Simulation summary

We ran HSE06 on a manganese-for-indium substitution (MnIn) in InP (q = -1, 5 unpaired spins) and found that its Mn–P distance to the 4 nearest P neighbors is 2.49 Å and its longitudinal force constant ΦL(Mn–P) for the 4 P atoms nearest to Mn is 4.3 eV/Å².